La2V5Sb3 (space group R-3m) was studied in r2SCAN+rVV10, where its volume per atom equals 22.2 Å³ per atom.